First-principles data

According to DFT-LDA, LaYSc2Pt4 (P4/mmm) (remark: doubtful: it includes the strain energy of another functional's geometry) has an YScPt2–LaScPt2 mixing energy (P4/mmm endmembers as reference) of 19.00 meV/atom.